First-principles data

Crystal; Case; Theory; Remark; Result
amorphous Si3N4 with 4.3 NH2 and 4.3 NH per nm²; "reaction N-H* + HfCl4 → N-HfCl3* + HCl at a full inhibitor layer of HCOOH (bound by HCOOH + NH2* → CHO2* + NH3; 4.3 per nm²), less one molecule per cell,, 1.16 nm² cell"; optB88-vdW//r²SCAN+rVV10; "not checked against measurements; its edge-sharing tetrahedra may be unusually reactive; one patch of a glass that a learned potential made; the slab has a lower form"; "transition-state energy (relative to the separated reactants) -0.01 eV; activation barrier (from the adsorbed state) 1.49 eV; shift of the transition-state energy by the inhibitor (inhibited less uninhibited surface, each at its best site) 1.21 eV; reaction energy (from the separated reactants to the adsorbed products) -0.22 eV; reaction energy (from the separated reactants to the separated products) 0.31 eV"
HCl* dissociation into Cl* and H* on O-covered Ir(111) (5.8 O atoms nm⁻²); 1.03 nm² of surface per periodic cell; harmonic transition-state theory on RPBE//rev-vdW-DF2; an adsorbed state may be short-lived; "log10 of the forward rate constant in s⁻¹ (200 °C) 11.3; log10 of the forward rate constant in s⁻¹ (300 °C) 11.5; log10 of the forward rate constant in s⁻¹ (400 °C) 11.6"